transition-state theory on HSE06-D3(BJ)//r²SCAN+rVV10 predicts that the reaction Ru(tmm)(CO)3 → RuC7H6O3* (in which its C bonds to the surface's O; Ru(tmm)(CO)3 = tricarbonyl(trimethylenemethane)ruthenium) on HfO2 (amorphous, bare surface) (1.19 nm² slab cell, gas phase at 10 Pa) (remark: r2SCAN+rVV10 missed its lab check on sticking probabilities; one patch of a glass that a learned potential made; the adsorbed molecule has a nearly broken bond; the product can fall back, so it assumes a further step that takes 1 s) has a base-10 logarithm of the per-site net rate in s⁻¹ at 150 °C, assuming no competing reactions of 1.6, a base-10 logarithm of the per-site net rate in s⁻¹ at 250 °C, assuming no competing reactions of -1.6, a base-10 logarithm of the per-site net rate in s⁻¹ at 350 °C, assuming no competing reactions of -3.8 and a base-10 logarithm of the per-site net rate in s⁻¹ at 450 °C, assuming no competing reactions of -5.4. transition-state theory on rev-vdW-DF2//r²SCAN+rVV10 predicts that the reaction O-H* + Si(OH)(OtBu)3 → O-Si(OH)(OtBu)2* + tBuOH (Si(OH)(OtBu)3 = tris(tert-butoxy)(hydroxy)silane) at a full inhibitor layer of (dimethylamino)trimethylsilane (bound by SiMe3(NMe2) + H* → SiC3H9* + C2H7N; 0.7 per nm²) on methylated amorphous SiO2 (a model of SiOCH), with 2.8 Si-CH3 and 1.4 OH per nm² (1.45 nm² cell, gas at 10 Pa) (remark: not checked against measurements; one patch of a glass that a learned potential made; the slab may have a lower form; with estimated vibrations) has a base-10 logarithm of the per-site net rate in s⁻¹ at 150 °C, assuming no competing reactions of -18.5, a base-10 logarithm of the per-site net rate in s⁻¹ at 250 °C, assuming no competing reactions of -15.8 and a base-10 logarithm of the per-site net rate in s⁻¹ at 350 °C, assuming no competing reactions of -13.9. transition-state theory on rev-vdW-DF2//r²SCAN+rVV10 predicts that the reaction Ru(PhEt)(Et-chd) → Ru(PhEt)* + Et-chd* (Ru(PhEt)(Et-chd) = (1-ethyl-1,4-cyclohexadiene)(ethylbenzene)ruthenium) at a full inhibitor layer of 3-hexyne (bound by hexyne → C6H9* + ½ H2; 2.7 per nm²) on clean (111) surface of copper (1.48 nm² slab cell, gas phase at 10 Pa) (remark: not checked against measurements; a surface atom is drawn up, over an unknown barrier; from a constrained structure, not a true saddle; the final products' energy is unknown; with estimated vibrations) has a base-10 logarithm of the per-site net rate in s⁻¹ at 150 °C, assuming no competing reactions of -37.2, a base-10 logarithm of the per-site net rate in s⁻¹ at 250 °C, assuming no competing reactions of -30.0 and a base-10 logarithm of the per-site net rate in s⁻¹ at 350 °C, assuming no competing reactions of -25.0. transition-state theory on rev-vdW-DF2//r²SCAN+rVV10 predicts that the reaction C2H5S* → C2H5* + S* at a full inhibitor layer of diethyl disulfide (bound by Et2S2 → 2 C2H5S*; 2.6 per nm²) on clean (110) surface of molybdenum (supercell area of 1.54 nm²) (remark: r2SCAN+rVV10 missed its lab check on layers' densities and losses; the loss may only thin the layer; the product can fall back, so it assumes a further step that takes 1 s; the products may lie far above their lowest places; with estimated vibrations) has a base-10 logarithm of the per-site net rate in s⁻¹ at 150 °C, assuming no competing reactions of 8.1, a base-10 logarithm of the per-site net rate in s⁻¹ at 250 °C, assuming no competing reactions of 6.7, a base-10 logarithm of the per-site net rate in s⁻¹ at 350 °C, assuming no competing reactions of 5.5 and a base-10 logarithm of the per-site net rate in s⁻¹ at 450 °C, assuming no competing reactions of 4.7. transition-state theory on r²SCAN+rVV10 predicts that the reaction [C4H9S]* + TiI4 → I* + [C4H9S]TiI3 at a full inhibitor layer of butanethiol (bound by BuSH → C4H9S* + ½ H2; 5.7 per nm²), less one molecule per cell, on clean (0001) surface of ruthenium (1.57 nm² slab cell, gas phase at 10 Pa) (remark: not checked against measurements; from a constrained structure, not a true saddle; the adsorbed precursor is ionized, so this holds only at about one per cell; the products lie above the transition state; the separated products may be too high; the top may be a constrained point on the way into the layer; with estimated vibrations) has a base-10 logarithm of the per-site net rate in s⁻¹ at 250 °C, assuming no competing reactions of 1.1, a base-10 logarithm of the per-site net rate in s⁻¹ at 400 °C, assuming no competing reactions of 0.8 and a base-10 logarithm of the per-site net rate in s⁻¹ at 550 °C, assuming no competing reactions of 0.5. transition-state theory on r²SCAN+rVV10 predicts that the reaction O-[C3H9Si]* + InCp → O-In* + [C3H9Si]C5H5 (InCp = (cyclopentadienyl)indium) at a full inhibitor layer of (dimethylamino)trimethylsilane (bound by SiMe3(NMe2) + H* → SiC3H9* + C2H7N; 2.7 per nm²), less one molecule per cell, on amorphous Al2O3 with 7.2 OH per nm² (1.11 nm² cell, gas at 10 Pa) (remark: not checked against measurements; one patch of a glass that a learned potential made; the slab has a lower form; with estimated vibrations) has a base-10 logarithm of the per-site net rate in s⁻¹ at 150 °C, assuming no competing reactions of -19.3, a base-10 logarithm of the per-site net rate in s⁻¹ at 250 °C, assuming no competing reactions of -15.6 and a base-10 logarithm of the per-site net rate in s⁻¹ at 350 °C, assuming no competing reactions of -13.0. transition-state theory on rev-vdW-DF2//r²SCAN+rVV10 predicts that the reaction Ru(EtCp)* + H2 → RuH(EtCp)* + H* (with that H on an atom that held the fragment) on TiN(111), with a full layer of O in the places of the next N, and H on one O in three, carrying the product of O-H* + Ru(EtCp)2 → O-Ru(EtCp)* + EtCpH (0.93 nm² slab cell, gas phase at 10 Pa) (remark: not checked against measurements; the precursor's own reaction is doubtful; the product can fall back, so it assumes a further step that takes 1 s; the reference surface relaxed to a lower form) has a base-10 logarithm of the per-site net rate in s⁻¹ at 150 °C, assuming no competing reactions of -15.6, a base-10 logarithm of the per-site net rate in s⁻¹ at 250 °C, assuming no competing reactions of -14.7, a base-10 logarithm of the per-site net rate in s⁻¹ at 350 °C, assuming no competing reactions of -14.1 and a base-10 logarithm of the per-site net rate in s⁻¹ at 450 °C, assuming no competing reactions of -13.6. transition-state theory on r²SCAN+rVV10 gives the reaction MoO2(acac)2 → C10H13MoO6* + H* (by C-H scission; MoO2(acac)2 = bis(acetylacetonato)dioxomolybdenum) at a full inhibitor layer of aniline (bound by aniline → C6H6N* + ½ H2; 2.7 per nm²), less one molecule per cell, on clean (110) surface of tungsten (1.48 nm² slab cell, gas phase at 10 Pa) (remark: not checked against measurements; assumes that the H is carried off; with estimated vibrations) a base-10 logarithm of the per-site net rate in s⁻¹ at 150 °C, assuming no competing reactions of 3.4, a base-10 logarithm of the per-site net rate in s⁻¹ at 250 °C, assuming no competing reactions of 4.1 and a base-10 logarithm of the per-site net rate in s⁻¹ at 350 °C, assuming no competing reactions of 4.1. transition-state theory on ωB97M-V//r²SCAN+rVV10 predicts that the reaction N-H* + Ru(EtCp)2 → N-Ru(EtCp)* + EtCpH (Ru(EtCp)2 = bis(ethylcyclopentadienyl)ruthenium) on amorphous Si3N4 with F and NH surface densities of 4.3 and 4.3 nm⁻², respectively (1.16 nm² slab cell, gas phase at 10 Pa) (remark: r2SCAN+rVV10 missed its lab check on sticking probabilities; crowded by its periodic images; its edge-sharing tetrahedra may be unusually reactive; one patch of a glass that a learned potential made; the product can fall back, so it assumes a further step that takes 1 s; the slab has a lower form) has a base-10 logarithm of the per-site net rate in s⁻¹ at 150 °C, assuming no competing reactions of -23.9, a base-10 logarithm of the per-site net rate in s⁻¹ at 250 °C, assuming no competing reactions of -18.8, a base-10 logarithm of the per-site net rate in s⁻¹ at 350 °C, assuming no competing reactions of -15.7 and a base-10 logarithm of the per-site net rate in s⁻¹ at 450 °C, assuming no competing reactions of -13.6. transition-state theory on HSE06-D3(BJ)//r²SCAN+rVV10 predicts that the reaction Si-H* + Ru(tmm)(CO)3 → Si-Ru(CO)3(tmm·H)* (Ru(tmm)(CO)3 = tricarbonyl(trimethylenemethane)ruthenium) at a full inhibitor layer of butanethiol (bound by BuSH + NH2* → C4H9S* + NH3; 3.4 per nm²) on Si(100)(2×1) saturated with one NH2/H pair per dimer (all NH2 on one side of the row) (1.18 nm² slab cell, gas phase at 10 Pa) (remark: not checked against measurements; an unconfirmed saddle; the product can fall back, so it assumes a further step that takes 1 s; with estimated vibrations) has a base-10 logarithm of the per-site net rate in s⁻¹ at 150 °C, assuming no competing reactions of -18.8, a base-10 logarithm of the per-site net rate in s⁻¹ at 250 °C, assuming no competing reactions of -16.3 and a base-10 logarithm of the per-site net rate in s⁻¹ at 350 °C, assuming no competing reactions of -15.9.